| Compound | Symmetry | System | Functional | Remark | E_form [eV/atom] | measured |
|---|---|---|---|---|---|---|
| Sn2GeSi | R3m | - | PET-MAD-S 1.6 (machine-learned potential) | - | 0.08 | - |
| TiVO₄ | Pc | - | optB88-vdW | doubtful: it includes the strain energy of another functional's geometry | -3.06 | - |
| YLuTa2O8 | P2 | - | GGA-PBE | - | -3.29 | - |
| 3R-molybdenum disulphide | - | 2D slab, 1 layer thick | LDA | - | -1.06 | - |
| Y₃GaO₆ | R3 | - | GGA-PBEsol | doubtful: it includes the strain energy of another functional's geometry | -3.17 | - |
| In2TeSe | C2/m | sheet, 1 layer | LDA | doubtful: it includes the strain energy of another functional's geometry | -0.26 | - |
| PdNiGeSi | Pmn21 | - | SevenNet-l3i5 (machine-learned potential) | - | -0.42 | - |
| chalcopyrite AgGaS2 | I-42d | - | PET-OMat-S (machine-learned potential) | - | -0.52 | formation enthalpy -302.8 kJ/mol (298 K, EMF) |
| Zn₄HfZr₃O₁₂ | R3 | - | SevenNet-l3i5 (machine-learned potential) | - | -2.53 | - |
| Sc₃In₂N₅ | R3̄m | - | SevenNet-0 (machine-learned potential) | - | -1.06 | - |
| Li₂MgAg₄Zn | R3̄m | - | PET-OMAD-S (machine-learned potential) | - | -0.20 | - |
| Ag₂Cu₂Al | I4mm | - | GGA-PBEsol | - | -0.06 | - |
| Mo₃S₄Te₂ | Cm | - | PBE+D3(BJ) | - | -0.74 | - |
| Ti₄Ta₂NbMoC₈ | Pm | - | LAK | doubtful: it includes the strain energy of another functional's geometry | -0.73 | - |
| Ge2SiC | P3m1 | - | GGA-PBEsol | - | 0.44 | - |
| fergusonite yttrium niobate | C2/c | - | r2SCAN+D3(BJ)-ATM | - | -3.49 | - |
| Na₂MnCl₄ | Pbam | - | GGA-PBE | - | -1.54 | - |
| InGaSe₂ | P3̄m1 | - | revPBE+D3(BJ) | doubtful: it includes the strain energy of another functional's geometry | -0.50 | - |
| Hf₂Ni₂Al | P4/mbm | - | GGA-PBE | - | -0.58 | - |
| Si₃GeSn₂ | P3m1 | - | GGA-PBE | - | 0.15 | - |
| Ni2B | I4/mcm | - | vdW-DF2 | doubtful: it includes the strain energy of another functional's geometry | -0.08 | formation enthalpy -63.8 kJ/mol (tetragonal, 298 K) |
| GaAlO₃ | Cm | - | SevenNet-l3i5 (machine-learned potential) | - | -2.42 | - |
| CoNiCd₂Sb₈ | P1̄ | - | GGA-PBEsol | doubtful: it includes the strain energy of another functional's geometry | 0.00 | - |
| Ga₂AsI | Cm | - | r²SCAN | doubtful: it includes the strain energy of another functional's geometry | -0.25 | - |